We ran LDA on CuScSe2 in P4/mmm and found that its energy of formation is -1.0 eV/atom.